Calculated properties

compound; theory; dTS(Mo-O), breaking bond [Å]; magnitude of the imaginary frequency at the transition state in the rigid-slab approximation [cm⁻¹]; net adsorbate charge at the transition state from Bader analysis [e]; E_ZPE(TS) − E_ZPE(IS) [eV]
reaction MoO(EtCp)* → Mo(EtCp)* + O* on Mo(110); rev-vdW-DF2; 2.65; 73; -0.93; 0.08